Calculated properties

Within PBEsol, the Hf-Pd-Mn compound HfPdMn (I4mm) (remark: not the ground state) is found to have a calculated electronic band gap of 0.0 eV.
Within LDA+U, monoclinic FeNbO₄ (P2/c) (-1% biaxial strain in the (001) plane) is found to have a calculated electronic band gap of 1.6 eV. When unstrained FeNbO4 (monoclinic, P2/c) is measured, the optical gap is 2.04 eV (powder, diffuse reflectance).